First-principles data

Rb$_{2}$O$_{6}$IBr (R3m), neutral O self-interstitial, 30-atom supercell | HSE06@PBE | computed max. energy gap near E$_{F}$: 3.126 eV | computed energy gap between occupied and unoccupied states: 3.126 eV